Computed values

formula, space group, case, theory, average volume per atom [A^3/atom]
TiAu4, I4/m, -2% biaxial strain in the (001) plane, HSE06, 16.8
ZrTa3Pt2Ge4, Cm, +1% [001] uniaxial strain, GGA-PBEsol, 16.6